First-principles data

Calculations on Hg6Zn5CdSe4Te8 (Fmm2) with DFT (LDA) (remark: doubtful: it includes the strain energy of another functional's geometry) yield a mixing enthalpy with respect to Pmm2 Hg3Zn3Se2Te4 and Pmm2 Hg3Cd3Se2Te4 of 1.863 meV per atom.